First-principles data

a-Si<sub>3</sub>N<sub>4</sub> with 4.3 NH<sub>2</sub>/nm² and 4.3 NH/nm², reaction N-H* + Hf(NMe2)4 → N-Hf(NMe2)3* + HNMe2 (Hf(NMe2)4 = tetrakis(dimethylamido)hafnium) at a full inhibitor layer of trichloro(propyl)silane (bound by Si(nPr)Cl3 + H* → SiC3H7Cl2* + HCl; 2.6 per nm²), 1.16 nm² supercell by r2SCAN+rVV10 (remark: not checked against measurements; an unconfirmed saddle; its edge-sharing tetrahedra may be unusually reactive; one patch of a glass that a learned potential made; the slab has a lower form) -> transition-state energy (relative to the separated reactants) 1.70 eV, activation barrier (from the adsorbed state) 2.49 eV, shift of the transition-state energy by the inhibitor (inhibited less uninhibited surface, each at its best site) 2.61 eV
pristine W(110), reaction [CH3O3S]* + HfCl4 → Cl* + [CH3O3S]HfCl3* at a full inhibitor layer of methanesulfonic acid (bound by MeSO3H → CH3SO3* + ½ H2; 6.1 per nm²), less one molecule per cell,, 1.48 nm² supercell by r2SCAN+rVV10 (remark: not checked against measurements; an unconfirmed saddle) -> transition-state energy (relative to the separated reactants) -0.63 eV, activation barrier (from the adsorbed state) 0.65 eV
bare Cu(111), reaction Hf(NMe2)4 → Hf(NMe2)3* + NMe2* (Hf(NMe2)4 = tetrakis(dimethylamido)hafnium) at a full inhibitor layer of thiophene (bound by thiophene → C4H3S* + ½ H2; 4.7 per nm²), less one molecule per cell,, 1.48 nm² cell by optB88-vdW//r2SCAN+rVV10 (remark: not checked against measurements; a surface atom is drawn up, over an unknown barrier; an unconfirmed saddle; the inhibitors move aside, over an unknown barrier) -> transition-state energy (relative to the separated reactants) 0.90 eV, activation barrier (from the adsorbed state) 1.92 eV
B/P co-doped amorphous silica (3 B and 2 P per 14 Si, Si<sub>28</sub>B<sub>6</sub>P<sub>4</sub>O<sub>75</sub> supercell), reaction Si-O + NH3 → Si-NH2 + H-O of one molecule with one Si-O bond, at one Si–O–P site with a 137° angle, chosen for a low-energy product, scissile bond 1.65 Å, 4 O on the attacked Si, 1 P and 1 Si on the leaving O by r2SCAN+rVV10 (remark: barely checked against measurements; the glass is a bond-switching model; probably about 0.2 eV too low, to judge by coupled cluster on molecules) -> transition-state energy (relative to the free gas and the empty glass) 0.61 eV, activation barrier (from the molecule's lowest state beside the bond) 0.92 eV
amorphous MoO<sub>3</sub> with an OH density of 4.1 nm⁻², as a model of native Mo oxide, reaction OH* + aniline → NHPh* + H2O, 1.46 nm² supercell by r2SCAN+rVV10 (remark: this method missed its lab check on barriers; one patch of a glass that a learned potential made) -> transition-state energy (relative to the separated reactants) 0.37 eV
amorphous HfO<sub>2</sub> with 6.7 OH per 100 Å² of surface, reaction MoCl5 → MoCl4* + Cl* at a full inhibitor layer of (dimethylamino)trimethylsilane (bound by SiMe3(NMe2) + H* → SiC3H9* + C2H7N; 2.5 per nm²), less one molecule per cell,, 1.19 nm² supercell by rev-vdW-DF2//r2SCAN+rVV10 (remark: not checked against measurements; one patch of a glass that a learned potential made) -> transition-state energy (relative to the separated reactants) -0.19 eV, activation barrier (from the adsorbed state) 1.63 eV, shift of the transition-state energy by the inhibitor (inhibited less uninhibited surface, each at its best site) 1.97 eV, reaction energy (from the separated reactants to the adsorbed products) -0.81 eV
methylated amorphous SiO<sub>2</sub> as a model for SiOCH, with 2.8 Si–CH<sub>3</sub> nm⁻² and 1.4 OH nm⁻², reaction [C4H10O3Si]H* + RuO4 → [C4H10O3Si]ORuO2(OH)* at a full inhibitor layer of butyltrihydroxysilane (bound by Si(nBu)(OH)3 → SiC4H11O3* + H*; 2.8 per nm²), 1.45 nm² supercell by optB88-vdW//r2SCAN+rVV10 (remark: not checked against measurements; an unconfirmed saddle; one patch of a glass that a learned potential made; the slab may have a lower form) -> transition-state energy (relative to the separated reactants) 0.44 eV, activation barrier (from the adsorbed state) 1.04 eV
amorphous Al<sub>2</sub>O<sub>3</sub> with 7.2 OH per 100 Å² of surface, reaction MoCl5 → MoCl4* + Cl* at a full inhibitor layer of dichlorodimethylsilane (bound by SiMe2Cl2 + H* → SiC2H6Cl* + HCl; 3.6 per nm²), less one molecule per cell,, 1.11 nm² supercell by rev-vdW-DF2//r2SCAN+rVV10 (remark: not checked against measurements; one patch of a glass that a learned potential made; the slab has a lower form) -> transition-state energy (relative to the separated reactants) 0.77 eV, activation barrier (from the adsorbed state) 1.33 eV, shift of the transition-state energy by the inhibitor (inhibited less uninhibited surface, each at its best site) 2.18 eV
methyl-terminated OSG (SiCOH) with Me/Si = 1.0 (Si<sub>22</sub>C<sub>22</sub>O<sub>33</sub>H<sub>66</sub> cell), reaction Si-O + NH3 → Si-NH2 + H-O of one molecule with one Si-O bond, attack on Si bonded to 3 O and 1 C, cleaving one typical 1.62 Å bond to O that bridges 2 Si at 150° by PBE0-D3(BJ) on r2SCAN+rVV10 geometries (remark: barely checked against measurements; the glass is a bond-switching model; probably about 0.2 eV too low, to judge by coupled cluster on molecules) -> transition-state energy (relative to the free gas and the empty glass) 1.52 eV, activation barrier (from the molecule's lowest state beside the bond) 1.67 eV
clean TiN(100), reaction Mo(PhEt)2 → Mo(PhEt)* + PhEt* (Mo(PhEt)2 = bis(ethylbenzene)molybdenum) at a full inhibitor layer of aniline (bound by aniline → C6H6N* + ½ H2; 4.5 per nm²), 1.78 nm² supercell by optB88-vdW//r2SCAN+rVV10 (remark: not checked against measurements; a structure isn't fully relaxed; a surface atom is drawn up, over an unknown barrier; from a constrained structure, not a true saddle; its electronic state is in doubt) -> transition-state energy (relative to the separated reactants) 4.67 eV, shift of the transition-state energy by the inhibitor (inhibited less uninhibited surface, each at its best site) 4.83 eV
w-CoO(0001) with a bridging OH density of 5.7 × 10¹⁴ cm⁻² (Co native oxide model), reaction [C4H9S]* + HfCl4 → Cl* + [C4H9S]HfCl3 at a full inhibitor layer of butanethiol (bound by BuSH + OH* → C4H9S* + H2O; 5.7 per nm²), 1.40 nm² supercell by optB88-vdW//r2SCAN+rVV10 (remark: not checked against measurements; from a constrained structure, not a true saddle; this method nearly closes the oxide's gap) -> transition-state energy (relative to the separated reactants) 2.93 eV, activation barrier (from the adsorbed state) 3.36 eV
pristine Ru(0001), reaction Ru(tmm)(CO)3 → C7H5O3Ru* + H* (by C-H scission; Ru(tmm)(CO)3 = tricarbonyl(trimethylenemethane)ruthenium) at a full inhibitor layer of CF3COOH (bound by CF3COOH → C2O2F3* + ½ H2; 6.3 per nm²), less one molecule per cell,, 1.57 nm² supercell by rev-vdW-DF2//r2SCAN+rVV10 (remark: not checked against measurements; the inhibitors move aside, over an unknown barrier; the top may be a constrained point on the way into the layer) -> transition-state energy (relative to the separated reactants) 2.24 eV, shift of the transition-state energy by the inhibitor (inhibited less uninhibited surface, each at its best site) 5.28 eV